First-principles data

Q: What does r2SCAN give for MoO2-type technetium dioxide?
A: The site magnetic moment (max.) is 1.18 Bohr magnetons, the net magnetization is 0.00 T and the energy gain of the FM state over the most stable alternative spin configuration is -119 meV per magnetic atom.

Q: What does r2SCAN give for Cs3In4Ga5 (I-4m2, tetragonal)?
A: The E_form is -0.2 eV atom⁻¹.

Q: What does r2SCAN give for AcZnGaH (P3m1)?
A: The cell volume per atom is 19 Å^3/atom.

Task: estimate the r2SCAN+rVV10 result for RbTlBaCr2O8 (R3m, rhombohedral).
Answer: decomposition energy (negative if stable) -12 meV per atom

Q: What does r2SCAN+rVV10 give for barium iodide (R3m, rhombohedral)?
A: The magnetic moment is 0.0 Bohr magnetons per atom.

Q: What does r2SCAN give for ThReB4 (Cmmm)?
A: The ρ(300 K) for 8 nm × 8 nm wire from r2SCAN is 32.6 μΩ cm.

Task: estimate the r2SCAN, from the optical spectrum result for SrPdSn3 (I4mm, tetragonal).
Answer: ω_p,intra 4.65 eV

Q: What does HSE06 with spin-orbit coupling give for ordered BiIn0.5Al0.5Se3 (P3m1, trigonal)?
A: The fraction of the CBM spin texture along a single axis (HSE06) is 50 %, the spin splitting at the bottom of the conduction band with the HSE06 hybrid functional is 75 meV, the energy gap E_g from the HSE06 hybrid functional with spin–orbit interaction is 0.67 eV, the HSE06 spin-splitting energy ΔE at the VBM is 118 meV, the HSE06 Rashba coefficient α_R at the CBM is 1.16 eV Å and the overall uniaxial spin fraction at the conduction band minimum in HSE06 is 50 %.

Q: What does HSE06 give for RbBrF (I4/mmm)?
A: The calculated electronic band gap is 3.5 eV.

Task: estimate the r2SCAN result for Th2N2Se (P-3m1, trigonal).
Answer: calculated direct band gap 1.88 eV

Q: What does r2SCAN+rVV10 give for double perovskite Ba2CdTeO6?
A: The hole effective mass in the heaviest direction is 2.46 m_e, the energy separation between the highest and second-highest valence bands at the VBM k-point is 0.00 eV, the minimum direct CB1–CB2 splitting near the CBM is 3.45 eV, the minimum energy spacing between the highest and second-highest valence bands near the band edge is 0.00 eV, the energy separation between the CBM and the opposite-spin conduction band edge is 0.00 eV and the magnitude of the exchange splitting of the valence band edge is 0.00 eV.

Q: What does r2SCAN give for ordered K0.5Na0.5TaO3 (R3m, rhombohedral)?
A: The electronic contribution to the dielectric constant is 4.73, the lowest optical phonon frequency is -15 cm-1 and the maximum zone-center phonon frequency with LO-TO splitting is 957 cm-1.

Task: estimate the r2SCAN+rVV10 result for Ba3In2UO9 (P-3m1, trigonal).
Answer: magnetic moment 0.0 Bohr magnetons per atom

Task: estimate the r2SCAN+rVV10, from the optical spectrum result for Y3ReB7 (Cmcm).
Answer: ω_p,intra 1.83 eV

Q: What does phonons alone in r2SCAN, at 300 K give for SrInSn (P6_3mc, hexagonal)?
A: The electron mean free path λ at 300 K (r2SCAN) is 5.3 nm.

Q: What does r2SCAN+rVV10 give for Na2MgSnTe4 (Pmn2_1, orthorhombic)?
A: The magnetic moment is 0.0 Bohr magnetons per atom.

Q: What does r2SCAN give for LiLuF4 (I41/a)?
A: The electronic contribution to the dielectric constant is 2.28, the min ω_opt(Γ) is 129 cm-1 and the maximum zone-center phonon frequency with LO-TO splitting is 585 cm-1.

Q: What does r2SCAN+D4 give for Hg7Br4 (C2/m, monoclinic)?
A: The conduction-band density of states effective mass is 0.59 m_e, the minimum interband spacing to the next-higher band over near-edge electron states is 0.89 eV, the effective electron mass m_n* in the direction of lowest mass is 0.11 m_e, the electron effective mass in the heaviest direction is 1.51 m_e, the vertical energy gap from the conduction band edge to the next band up is 1.20 eV and the hole DOS mass is 0.69 m_e.

Q: What does r2SCAN give for LiZn2Ga (Fm-3m, cubic)?
A: The calculated electronic band gap is 0.0 eV.

Q: What does r2SCAN+rVV10 give for CsBaBi (P4/nmm, tetragonal)?
A: The calculated density is 4.93 g/cc, the decomposition energy (negative if stable) is 46 meV per atom and the cohesive energy (E_coh) is 2.74 eV atom⁻¹.

Task: estimate the r2SCAN, from the Fermi surface result for TaIr (P4/mmm, tetragonal).
Answer: average unscreened plasma frequency 7.65 eV

Q: What does r2SCAN+rVV10 give for BaB2Se4 (I4/m, tetragonal)?
A: The E_form is -0.8 eV atom⁻¹.

Q: What does HSE06 give for CuScTe2 (P2_1/m, monoclinic)?
A: The E_form is -1.0 eV atom⁻¹.

Q: What does r2SCAN give for GeNb2O6 (Cc, monoclinic)?
A: The calculated Kane energy parameter of the lowest vertical band-to-band transition is 0.00 eV.